Calculated properties

Ti3CoIr2Rh3Al3 (space group Imm2) / r²SCAN / N(E) within ~0.4 eV of EF: 0.386 states/eV per atom / Hill shear modulus: 110.8 GPa / isotropic Young's modulus in the Voigt–Reuss–Hill (VRH) scheme: 285.2 GPa / ΔH_mix relative to TiIrRhAl (I-4m2) and TiCoRhAl (I-4m2): 27.44 meV per atom / VRH Poisson's ratio: 0.287 / longitudinal wave velocity of the polycrystalline aggregate: 6.153 km/s